Computed values

Q: What does revPBE give for Co (space group Fm-3m)?
A: The elastic Debye temperature θD is 493.3 K.
Experimentally, it has a Debye temperature of 410 K (cubic).